With HSE, we obtain for an atomically thin sheet of HfZr₂Se₆ a calculated electronic band gap of 1.0 eV. Calculations on Sr₃HfZr₂O₉ (P4/mmm, #123) (using the Sr₃HfTi₂O₉ cell parameters) with HSE yield a calculated electronic band gap of 5.1 eV. With GLLB-SC, we obtain for normal spinel MgGa₂O₄ (pressure: 10 GPa) a calculated electronic band gap of 6.6 eV. With SCAN, we obtain for LaYO₃ (P3m1, #156) a calculated electronic band gap of 4.5 eV.